compound, system, functional, remark, total energy of the corresponding bulk phase relative to the bulk m-phase (P21/c) [meV per cation]
a free-standing (011) film of 8 cation layers cut from polar orthorhombic (Pca21) ZrO2, "polar axis c, bare, faces named by its polarization as cut", one-shot HSE06 on r2SCAN+rVV10 orbitals and geometries, not checked against measurements, 62.4
a free-standing (001) film of 8 cation layers cut from polar orthorhombic (Pca21) HfO2, "polar axis c, with 2 × (O replaced by 2 F) on each face per 26 Å² cell, faces named by its polarization as cut", LDA on r2SCAN+rVV10 geometries, not checked against measurements, 48.6
unsupported (112) nanosheet comprising 8 cationic layers of t-Hf0.5Zr0.5O2 (P42/nmc), "2 H2O adsorbed on each side of the slab per 37 Å² cell, Hf and Zr on alternating planes, indexed to a 3.6 × 3.6 × 5.2 Å bulk cell", PBEsol on r2SCAN+rVV10 geometries, not checked against measurements, 106.6